Computed values

Task: estimate the HSE06 result for Li at the Zn position in inverse spinel Zn2SnO4 (P4_122) (lattice site of multiplicity 4 and Wyckoff letter a, bonded to 6 O, bond lengths averaging 2.12 Å).
Answer: nearest-neighbour distance d_NN of Li (neighbour: O), charge +1 1.94 Å, Li displacement from the ideal lattice site, charge state +1 0.30 Å, nearest-neighbour distance d_NN of Li (neighbour: O), charge -1 2.04 Å and Li displacement from the ideal lattice site, charge state -1 0.03 Å

Q: What does HSE06 give for interstitial Li in HfZrO4 (P21) (an ordered alloy)?
A: The nearest-neighbour distance d_NN of Li (neighbour: O), charge +1 is 1.77 Å and the nearest-neighbour distance d_NN of Li (neighbour: O), charge 0 is 1.78 Å.

Q: What does DD-RSH-CAM give for Li on Al's site in rhombohedral LaAlO3 (R-3c)?
A: The nearest-neighbour distance d_NN of Li (neighbour: O), charge +2 is 1.79 Å, the Li displacement from the ideal lattice site, charge state +2 is 0.32 Å, the nearest-neighbour distance d_NN of Li (neighbour: O), charge 0 is 1.84 Å, the Li displacement from the ideal lattice site, charge state 0 is 0.25 Å, the nearest-neighbour distance d_NN of Li (neighbour: O), charge -2 is 2.02 Å and the Li displacement from the ideal lattice site, charge state -2 is 0.00 Å.

Q: What does HSE06 give for Li at the Ti position in tetragonal BaTiO3 (P4mm) (remark: the perfect host is probably unstable at 0 K; this charge state isn't settled)?
A: The nearest-neighbour distance d_NN of Li (neighbour: O), charge +1 is 1.87 Å, the Li displacement from the ideal lattice site, charge state +1 is 0.61 Å, the nearest-neighbour distance d_NN of Li (neighbour: O), charge 0 is 1.87 Å, the Li displacement from the ideal lattice site, charge state 0 is 0.58 Å, the nearest-neighbour distance d_NN of Li (neighbour: O), charge -3 is 2.13 Å and the Li displacement from the ideal lattice site, charge state -3 is 0.01 Å.